DFT results

Task: estimate the DFT-r2SCAN result for Si on the Hf site (Si_Hf) in monoclinic HfO2 [#14] (spin magnetic moments of 1 and 0 μB in charge states +1 and 0, respectively) (remark: such energies were too low in their lab check).
Answer: vertical emission energy for radiative capture of an electron by the defect in charge state +1 3.20 eV

Task: estimate the DFT-r2SCAN result for Pt on the Hf site (Pt_Hf) in monoclinic HfZrO4 [#7] (spin magnetic moments of 1 and 0 μB in charge states -5 and -6, respectively) (remark: it has rearranged away from the named sites; one charge is never the lowest (negative U); an unsure charge correction; the host also self-traps holes; such energies were too low in their lab check).
Answer: vertical emission energy for radiative hole capture at charge state -6 2.40 eV and vertical optical transition energy for hole ionization at q = -5 4.42 eV

Q: What does DD-r²SCAN give for interstitial F in monoclinic ZrO2 [P21/c] (net spin 2 μB at charge +1 and 1 μB at charge 0, in a metastable form at charge 0) (remark: the same atoms are lower as another defect; such values missed their lab check)?
A: The vertical emission energy for radiative capture of an electron by the defect in charge state +1 is 3.32 eV.

Task: estimate the DD-r²SCAN result for the Al-Au pair (Al_Si–Au_Si) in diamond cubic Si (spin magnetic moments of 1 and 2 μB in charge states +1 and 0, respectively) (remark: the spin is unsure; such values missed their lab check).
Answer: vertical emission energy for radiative capture of an electron by the defect in charge state +1 0.94 eV, vertical optical ionization energy, electron to the conduction band, initial charge state 0 1.06 eV, vertical emission energy for radiative hole capture at charge state 0 0.09 eV and vertical optical transition energy for hole ionization at q = +1 0.20 eV

Task: estimate the HISS result for Ni on the Zn site (Ni_Zn) in zinc-blende ZnSe [#216] (spin magnetic moments of 2 and 1 μB in charge states 0 and -1, respectively) (remark: such values missed their lab check).
Answer: vertical emission energy for radiative capture of an electron by the defect in charge state 0 0.68 eV, vertical optical ionization energy, electron to the conduction band, initial charge state -1 1.11 eV, vertical emission energy for radiative hole capture at charge state -1 1.75 eV and vertical optical transition energy for hole ionization at q = 0 2.18 eV

Q: What does DFT-r2SCAN give for Fe on the Si site (Fe_Si) in alpha-quartz SiO2 (net magnetization 4 μB (q = 0), 5 μB (q = -1), metastable geometry for q = -1) (remark: such energies were too low in their lab check)?
A: The vertical emission energy for radiative capture of an electron by the defect in charge state 0 is 3.24 eV, the vertical optical ionization energy, electron to the conduction band, initial charge state -1 is 5.59 eV, the vertical emission energy for radiative hole capture at charge state -1 is 1.01 eV and the vertical optical transition energy for hole ionization at q = 0 is 3.37 eV.

Task: estimate the DFT-HSE06 result for interstitial N in 4H-SiC [P63mc] (net spin 1 μB at charge +2 and 0 μB at charge +1) (remark: such energies were too low in their lab check).
Answer: vertical emission energy for radiative capture of an electron by the defect in charge state +2 2.48 eV and vertical optical transition energy for hole ionization at q = +2 0.66 eV

Q: What does HISS give for the Si-vacancy pair (Si_N–V_N) in β-Si3N4 (first N site 3-coordinate by Si, mean 1.74 Å, second N site 3-coordinate by Si, mean 1.74 Å, spin-only moments 0 μB (charge 0) and 1 μB (charge -1), charge 0 in a higher-lying local minimum) (remark: one charge is never the lowest (negative U); such values missed their lab check)?
A: The vertical emission energy for radiative capture of an electron by the defect in charge state 0 is 2.37 eV, the vertical optical ionization energy, electron to the conduction band, initial charge state -1 is 3.98 eV, the vertical emission energy for radiative hole capture at charge state -1 is 2.65 eV and the vertical optical transition energy for hole ionization at q = 0 is 4.25 eV.

Q: What does HISS give for Ga on the P site (Ga_P) in ZB InP (net magnetization 0 μB (q = +4), 1 μB (q = +3), metastable geometry for q = +3) (remark: it has rearranged away from the named sites; one charge is never the lowest (negative U); such values missed their lab check)?
A: The vertical emission energy for radiative capture of an electron by the defect in charge state +4 is 0.99 eV, the vertical optical ionization energy, electron to the conduction band, initial charge state +3 is 1.62 eV, the vertical emission energy for radiative hole capture at charge state +3 is 0.11 eV and the vertical optical transition energy for hole ionization at q = +4 is 0.74 eV.

Q: What does DFT-r2SCAN give for Rh on the Ga site (Rh_Ga) in wurtzite GaN (spin magnetic moments of 1 and 2 μB in charge states +1 and 0, respectively) (remark: such energies were too low in their lab check)?
A: The vertical emission energy for radiative capture of an electron by the defect in charge state +1 is 0.74 eV, the vertical optical ionization energy, electron to the conduction band, initial charge state 0 is 1.79 eV, the vertical emission energy for radiative hole capture at charge state 0 is 0.57 eV and the vertical optical transition energy for hole ionization at q = +1 is 1.62 eV.

Q: What does DFT-r2SCAN give for Al on the Si site (Al_Si) in tetragonal HfSiO4 [#141] (spin magnetic moments of 1 and 0 μB in charge states 0 and -1, respectively) (remark: the same atoms are lower as another defect; such energies were too low in their lab check)?
A: The vertical emission energy for radiative capture of an electron by the defect in charge state 0 is 5.40 eV and the vertical optical transition energy for hole ionization at q = 0 is 0.59 eV.

Q: What does DFT-r2SCAN give for a vacancy of Ge in diamond-cubic Ge [Fd-3m] (net spin 0 μB at charge 0 and 1 μB at charge -1) (remark: the spin is unsure; depends on the cell's size; such energies were too low in their lab check)?
A: The vertical emission energy for radiative capture of an electron by the defect in charge state 0 is 0.28 eV, the vertical optical ionization energy, electron to the conduction band, initial charge state -1 is 0.32 eV, the vertical emission energy for radiative hole capture at charge state -1 is 0.13 eV and the vertical optical transition energy for hole ionization at q = 0 is 0.17 eV.